{"formula": "clean TiN (100) facet", "case": "H2O adsorbed on a full inhibitor layer of butanal (bound by butanal → C4H7O* + ½ H2; 5.6 per nm²), 1.78 nm² supercell", "xc": "transition-state theory on rev-vdW-DF2//r2SCAN+rVV10", "remark": "r2SCAN+rVV10 missed its lab check on layers' densities and losses; includes a rearrangement of the surface", "Arrhenius activation energy of molecular desorption (250 °C) [eV]": 0.91, "log10 of the rate constant of molecular desorption in s⁻¹ (150 °C)": 6.2, "log10 of the rate constant of molecular desorption in s⁻¹ (250 °C)": 8.3, "log10 of the rate constant of molecular desorption in s⁻¹ (350 °C)": 9.6, "log10 of the rate constant of molecular desorption in s⁻¹ (450 °C)": 10.6}
{"formula": "native oxide of molybdenum, modeled as amorphous MoO3 with 4.1 OH per nm²", "case": "H2O adsorbed on a full inhibitor layer of acetic acid (bound by AcOH + OH* → C2H3O2* + H2O; 4.1 per nm²), 1.46 nm² supercell", "xc": "transition-state theory on optB88-vdW//r2SCAN+rVV10", "remark": "r2SCAN+rVV10 missed its lab check on layers' densities and losses; one patch of a glass that a learned potential made", "Arrhenius activation energy of molecular desorption (250 °C) [eV]": 0.31, "log10 of the rate constant of molecular desorption in s⁻¹ (150 °C)": 11.4, "log10 of the rate constant of molecular desorption in s⁻¹ (250 °C)": 12.1, "log10 of the rate constant of molecular desorption in s⁻¹ (350 °C)": 12.5, "log10 of the rate constant of molecular desorption in s⁻¹ (450 °C)": 12.9}
{"formula": "amorphous SiO2 with 4.1 OH per nm²", "case": "tricarbonyl(trimethylenemethane)ruthenium adsorbed on a full inhibitor layer of phenylphosphonic acid (bound by PhPO3H2 + OH* → PC6H6O3* + H2O; 3.4 per nm²), 1.45 nm² cell", "xc": "transition-state theory on optB88-vdW//r2SCAN+rVV10", "remark": "not checked against measurements; one patch of a glass that a learned potential made; the slab has a lower form; with estimated vibrations", "Arrhenius activation energy of molecular desorption (250 °C) [eV]": 0.63, "log10 of the rate constant of molecular desorption in s⁻¹ (150 °C)": 10.0, "log10 of the rate constant of molecular desorption in s⁻¹ (250 °C)": 11.5, "log10 of the rate constant of molecular desorption in s⁻¹ (350 °C)": 12.4}
{"formula": "a-HfO2 with a surface OH coverage of 6.7 per nm²", "case": "Hf(NO3)4 adsorbed on a full inhibitor layer of acetic acid (bound by AcOH + OH* → C2H3O2* + H2O; 6.7 per nm²), less one molecule per cell,, 1.19 nm² supercell", "xc": "transition-state theory on r2SCAN+rVV10", "remark": "not checked against measurements; one patch of a glass that a learned potential made; with estimated vibrations", "Arrhenius activation energy of molecular desorption (250 °C) [eV]": 1.56, "log10 of the prefactor of molecular desorption in s⁻¹ (250 °C)": 20.7, "log10 of the rate constant of molecular desorption in s⁻¹ (150 °C)": 2.1, "log10 of the rate constant of molecular desorption in s⁻¹ (250 °C)": 5.7, "log10 of the rate constant of molecular desorption in s⁻¹ (350 °C)": 8.1}
{"formula": "amorphous Si2N2O surface terminated with 1.7 NH2, 3.4 OH and 3.4 NH groups per nm²", "case": "tetrakis(tert-butoxo)hafnium adsorbed, 1.18 nm² supercell", "xc": "transition-state theory on HSE06-D3(BJ)//r2SCAN+rVV10", "remark": "not checked against measurements; a lower, reacted state exists; crowded by its periodic images; one patch of a glass that a learned potential made; the slab has a lower form", "Arrhenius activation energy of molecular desorption (250 °C) [eV]": 1.24, "log10 of the rate constant of molecular desorption in s⁻¹ (150 °C)": 7.9, "log10 of the rate constant of molecular desorption in s⁻¹ (250 °C)": 10.7, "log10 of the rate constant of molecular desorption in s⁻¹ (350 °C)": 12.6}
{"formula": "clean tungsten (110) surface", "case": "HfI4 adsorbed on a full inhibitor layer of aniline (bound by aniline → C6H6N* + ½ H2; 2.7 per nm²), 1.48 nm² supercell", "xc": "transition-state theory on optB88-vdW//r2SCAN+rVV10", "remark": "not checked against measurements; with estimated vibrations", "Arrhenius activation energy of molecular desorption (250 °C) [eV]": 0.98, "log10 of the rate constant of molecular desorption in s⁻¹ (150 °C)": 7.2, "log10 of the rate constant of molecular desorption in s⁻¹ (250 °C)": 9.4, "log10 of the rate constant of molecular desorption in s⁻¹ (350 °C)": 10.9}
{"formula": "clean molybdenum (110) surface", "case": "MoO2Cl2 adsorbed on a full inhibitor layer of (dimethylamino)dimethyl(octyl)silane (bound by SiMe2(nOct)(NMe2) → SiC12H28N* + ½ H2; 2.6 per nm²), 1.54 nm² supercell", "xc": "transition-state theory on rev-vdW-DF2//r2SCAN+rVV10", "remark": "not checked against measurements; the adsorbed precursor is ionized, so this holds only at about one per cell; with estimated vibrations", "Arrhenius activation energy of molecular desorption (400 °C) [eV]": 0.99, "log10 of the rate constant of molecular desorption in s⁻¹ (250 °C)": 6.9, "log10 of the rate constant of molecular desorption in s⁻¹ (400 °C)": 9.0, "log10 of the rate constant of molecular desorption in s⁻¹ (550 °C)": 10.4}
{"formula": "a-Al2O3 with a surface OH coverage of 7.2 per nm²", "case": "MoO2Cl2 adsorbed on a full inhibitor layer of pinacolborane (bound by HBpin + H* → BC6H12O2* + H2; 2.7 per nm²), less one molecule per cell,, 1.11 nm² supercell", "xc": "transition-state theory on optB88-vdW//r2SCAN+rVV10", "remark": "not checked against measurements; one patch of a glass that a learned potential made; the slab has a lower form; with estimated vibrations", "Arrhenius activation energy of molecular desorption (400 °C) [eV]": 1.38, "log10 of the rate constant of molecular desorption in s⁻¹ (250 °C)": 5.0, "log10 of the rate constant of molecular desorption in s⁻¹ (400 °C)": 8.0, "log10 of the rate constant of molecular desorption in s⁻¹ (550 °C)": 9.9}
{"formula": "clean ruthenium (0001) surface", "case": "tetrakis(dimethylamido)hafnium adsorbed on a full inhibitor layer of phenol (bound by phenol → C6H5O* + ½ H2; 2.5 per nm²), 1.57 nm² supercell", "xc": "transition-state theory on optB88-vdW//r2SCAN+rVV10", "remark": "not checked against measurements; with estimated vibrations", "Arrhenius activation energy of molecular desorption (250 °C) [eV]": 0.91, "log10 of the rate constant of molecular desorption in s⁻¹ (150 °C)": 8.2, "log10 of the rate constant of molecular desorption in s⁻¹ (250 °C)": 10.3, "log10 of the rate constant of molecular desorption in s⁻¹ (350 °C)": 11.7}
{"formula": "(2×1)-reconstructed Si(100) with each dimer capped by one OH and one H (OH groups all on the same side of the row)", "case": "methoxo(methyl)bis(methylcyclopentadienyl)hafnium adsorbed, 1.18 nm² supercell", "xc": "transition-state theory on r2SCAN+rVV10", "remark": "not checked against measurements", "Arrhenius activation energy of molecular desorption (250 °C) [eV]": 0.96, "log10 of the prefactor of molecular desorption in s⁻¹ (250 °C)": 20.2, "log10 of the rate constant of molecular desorption in s⁻¹ (150 °C)": 8.7, "log10 of the rate constant of molecular desorption in s⁻¹ (250 °C)": 10.9, "log10 of the rate constant of molecular desorption in s⁻¹ (350 °C)": 12.4}
{"formula": "wurtzite-type CoO(0001) surface with a bridging OH coverage of 5.7 nm⁻² (model of the native oxide of Co)", "case": "H2O adsorbed on a full inhibitor layer of ethanol (bound by EtOH + OH* → C2H5O* + H2O; 5.7 per nm²), 1.40 nm² supercell", "xc": "transition-state theory on r2SCAN+rVV10", "remark": "this method missed its lab check on layers' densities and losses; includes a rearrangement of the surface; the reference surface relaxed to a lower form", "Arrhenius activation energy of molecular desorption (250 °C) [eV]": 0.75, "log10 of the prefactor of molecular desorption in s⁻¹ (250 °C)": 17.5, "log10 of the rate constant of molecular desorption in s⁻¹ (150 °C)": 8.6, "log10 of the rate constant of molecular desorption in s⁻¹ (250 °C)": 10.3, "log10 of the rate constant of molecular desorption in s⁻¹ (350 °C)": 11.4, "log10 of the rate constant of molecular desorption in s⁻¹ (450 °C)": 12.2}
{"formula": "distorted cubic TaN(100), bare", "case": "tricarbonyl(2,3-dimethylbutadiene)ruthenium adsorbed, 1.54 nm² supercell", "xc": "transition-state theory on rev-vdW-DF2//r2SCAN+rVV10", "remark": "not checked against measurements; a structure isn't fully relaxed; includes a rearrangement of the surface; its electronic state is in doubt; the adsorbed molecule has a nearly broken bond; the ideal slab's distortion is peculiar to this cell", "Arrhenius activation energy of molecular desorption (250 °C) [eV]": 2.61, "log10 of the rate constant of molecular desorption in s⁻¹ (150 °C)": -10.3, "log10 of the rate constant of molecular desorption in s⁻¹ (250 °C)": -4.3, "log10 of the rate constant of molecular desorption in s⁻¹ (350 °C)": -0.3, "log10 of the rate constant of molecular desorption in s⁻¹ (450 °C)": 2.6}
{"formula": "clean tantalum (110) surface", "case": "MoF6 adsorbed, 1.23 nm² supercell", "xc": "transition-state theory on r2SCAN+rVV10", "remark": "the adsorbed molecule has a nearly broken bond", "Arrhenius activation energy of molecular desorption (250 °C) [eV]": 4.20, "log10 of the prefactor of molecular desorption in s⁻¹ (250 °C)": 15.5, "log10 of the rate constant of molecular desorption in s⁻¹ (150 °C)": -34.6, "log10 of the rate constant of molecular desorption in s⁻¹ (250 °C)": -25.0, "log10 of the rate constant of molecular desorption in s⁻¹ (350 °C)": -18.5, "log10 of the rate constant of molecular desorption in s⁻¹ (450 °C)": -13.9}
{"formula": "a-Si3N4 with an areal density of 4.3 per nm² for NH2 and 4.3 per nm² for NH", "case": "Mo(CO)6 adsorbed on a full inhibitor layer of octylphosphonic acid (bound by OctPO3H2 + NH2* → PC8H18O3* + NH3; 4.3 per nm²), 1.16 nm² supercell", "xc": "transition-state theory on optB88-vdW//r2SCAN+rVV10", "remark": "not checked against measurements; one patch of a glass that a learned potential made; the slab has a lower form; with estimated vibrations", "Arrhenius activation energy of molecular desorption (250 °C) [eV]": 0.52, "log10 of the rate constant of molecular desorption in s⁻¹ (150 °C)": 10.2, "log10 of the rate constant of molecular desorption in s⁻¹ (250 °C)": 11.4, "log10 of the rate constant of molecular desorption in s⁻¹ (350 °C)": 12.2}